Computed values

Ir growth on Ir(111) by thermal ALD with the Ir(C<sub>2</sub>H<sub>4</sub>)<sub>2</sub>(acac)–O<sub>2</sub>–H<sub>2</sub> pulsing sequence (doses: 10 Pa for 2 s then 100 Pa for 10 s then 100 Pa for 10 s, with 5 s purges, acac: acetylacetonate) was studied in a mean-field microkinetic model on r2SCAN+rVV10//rev-vdW-DF2 (worse than guessing on published processes) (remark: this model missed its lab check; the model has no sink for the precursor's carbon, so any that stays limits growth; no growth of Ir; that may be false, as this functional puts deposition too far uphill; not yet steady), where its net growth per cycle (GPC) of Ir at 100 °C equals 0.063 atoms/nm².